Calculated properties

crystal	system	theory	Ir-C distance (bond that the reaction breaks) [Å]	Ir-C Mayer bond order (bond that the reaction breaks)	H-Si distance (bond that the reaction breaks) [Å]	H-Si Mayer bond order (bond that the reaction breaks)	Ir-Si distance (bond that the reaction forms) [Å]	Ir-Si Mayer bond order (bond that the reaction forms)
product complex of the gas-phase silylation Ir(MeCp)(chd) + SiH4 → Ir(SiH3)(chd) + MeCpH	singlet; MeCpH: 1-methylcyclopentadiene, chd: 1,3-cyclohexadiene	ωB97X-D3(BJ)	2.15	2.15	2.58	0.00	2.38	0.85
transition state of the gas-phase silylation Ir(CH2CHCHCH2)Cp + SiH4 → Ir(CH2CHCHCH2)(SiH3) + CpH	reaction step 2 of 2 on the singlet potential energy surface	ωB97X-D3(BJ)	2.10	1.23	2.37	0.12	2.36	0.82